DFT results

Y_Hf–V_O complex at the head-to-tail 90° (011) domain wall in orthorhombic Pca21 HfO₂, a twin that exchanges b and c, by the operation (a,c,b), charge +1, defect at (0.5, 0, 0.5) and (0.25, -0.25, 0.75) of the non-polar parent's cell, 3-fold O site, one defect per 74 Å² of wall, wall moving with oxygen staying in its cation tetrahedron by PBEsol on r²SCAN+rVV10 geometries (remark: not checked against measurements; the periodic cell distorts the wall's potential step; the wall slides freely from some places; only estimated from the clean wall's barrier; uncorrected for its images' field, which can attract the wall) -> overall energy barrier for the domain wall to pass the defect, easier direction 0.960 eV, overall activation energy for the domain wall to cross the defect, harder direction 1.057 eV
wurtzite AlN with a pair of Sc atoms on Al sites at the 180° domain wall on (101̄0), the zigzag inversion boundary IDB*, charge 0, defect at (0.333, 0.667, 0) and (-0.667, -0.333, 0) of the non-polar parent's cell, one defect per 93 Å² of wall, wall moving held flat by r²SCAN+rVV10 (remark: not checked against measurements) -> overall energy barrier for the domain wall to pass the defect, easier direction 3.198 eV, overall activation energy for the domain wall to cross the defect, harder direction 3.261 eV, total barrier to moving the same area of domain wall with no defect present 3.109 eV
Al_Zr–V_O pair at the 180° (010) DW in polar o-phase ZrO₂ (Pca2_1), with the tetragonal pattern reversed and the polar layers in register, which is locally Pbca, charge +1, defect at (0, 0, 0) and (0.25, -0.25, -0.25) of the non-polar parent's cell, 3-fold O site, one defect per 54 Å² of wall, wall moving with oxygen crossing the cation plane by LDA on r²SCAN+rVV10 geometries (remark: not checked against measurements; the defect partly reverses its neighbours; a lower path may be missing; a well on the path isn't counted; uncorrected for its images' field, which can attract the wall) -> overall energy barrier for the domain wall to pass the defect, easier direction 1.146 eV, overall activation energy for the domain wall to cross the defect, harder direction 1.615 eV
Y_Zr–V_O pair at the 180° (010) DW in polar o-phase ZrO₂ (Pca2_1), with the tetragonal pattern kept and the polar layers in register, charge +1, defect at (0, 0, 0) and (0.25, -0.25, 0.25) of the non-polar parent's cell, 3-fold O site, one defect per 54 Å² of wall, wall moving with oxygen staying in its cation tetrahedron by r²SCAN+rVV10 (remark: not checked against measurements; the defect's form is only metastable; the wall slides freely from some places; uncorrected for its images' field, which can attract the wall) -> overall energy barrier for the domain wall to pass the defect, easier direction 0.549 eV, overall activation energy for the domain wall to cross the defect, harder direction 0.597 eV
Sr_Hf–V_O pair at the 180° (100) DW in polar o-phase HfO₂ (Pca2_1), with the tetragonal pattern reversed and the polar layers in register, charge 0, defect at (0, 0, 0) and (0.25, -0.25, 0.25) of the non-polar parent's cell, 3-fold O site, one defect per 51 Å² of wall, wall moving with oxygen crossing the cation plane by r²SCAN on r²SCAN+rVV10 geometries (remark: not checked against measurements; the wall slides freely from some places; the top may be too high, as the path runs back on itself) -> overall energy barrier for the domain wall to pass the defect, easier direction 1.450 eV, overall activation energy for the domain wall to cross the defect, harder direction 1.470 eV
Y(Hf) substitutional point defect at the 180° domain wall with (010) wall plane in FE orthorhombic Pca2_1 Hf₀.₅Zr₀.₅O₂, with the tetragonal pattern kept and the polar layers in register, cations ordered in planes that alternate along c, charge -1, defect at (0, 0, 0) of the non-polar parent's cell, one defect per 53 Å² of wall, wall moving with oxygen staying in its cation tetrahedron by r²SCAN on r²SCAN+rVV10 geometries (remark: not checked against measurements; uncorrected for its images' field, which can attract the wall) -> overall energy barrier for the domain wall to pass the defect, easier direction 0.304 eV, overall activation energy for the domain wall to cross the defect, harder direction 0.360 eV
wurtzite AlN with Mg on an Al site paired with a vacant N site at the 180° domain wall on (101̄0), the zigzag inversion boundary IDB*, charge +2, defect at (0.333, 0.667, 0) and (-0.333, 0.333, 0) of the non-polar parent's cell, one defect per 93 Å² of wall, wall moving held flat by LDA on r²SCAN+rVV10 geometries (remark: not checked against measurements; uncorrected for its images' field, which can attract the wall) -> overall energy barrier for the domain wall to pass the defect, easier direction 3.560 eV, overall activation energy for the domain wall to cross the defect, harder direction 3.797 eV
vacancy of O at the head-to-tail 90° domain wall on (101) in tetragonal PbTiO3, charge +2, defect at (0, 0.5, 0.5) of the non-polar parent's cell, one defect per 89 Å² of wall by r²SCAN+rVV10 (remark: not checked against measurements; the periodic cell distorts the wall's potential step; uncorrected for its images' field, which can attract the wall; a lower bound) -> overall energy barrier for the domain wall to pass the defect, easier direction 0.107 eV, overall activation energy for the domain wall to cross the defect, harder direction 0.373 eV